First-principles data

Formula	Space group	Case	Theory	Remark	net magnetization [Bohr magnetons per atom]
Fr2Mn2BrCl5	Amm2	+0.8% uniaxial strain along [100]	r2SCAN+rVV10	not the ground state	1.00
CaTi2Cu3	P4/mmm	on the lattice of CaTi2Ir3	MS1	-	0.27
hexagonal Co4PtNi	P6/mmm	-	r2SCAN+SOC	-	1.50
hexagonal Nd2Ni2GeSi	P-6m2	-	HSE06	-	1.25
rhombohedral MnFe2Co	R-3m	-	HISS	-	3.11
trigonal VPt2S3Se3	P3m1	-	HISS	-	0.14
monoclinic AgMnO2	C2/m	(100) biaxial strain, ε = +2%	HSE06	not the ground state	1.00
tetragonal CeRuAsO	P4/nmm	-	PBEsol+U+SOC	-	0.15
orthorhombic EuIr2Ge2	Fmmm	-	PBEsol	-	1.37
LiNiBr4	I-4	-	r2SCAN0	not the ground state	0.50
hexagonal Mn3Si	P63/mmc	-	vdW-DF2	not the ground state	1.11
tetragonal FeSi2	I4/mcm	-	BLYP+SOC	not the ground state	0.31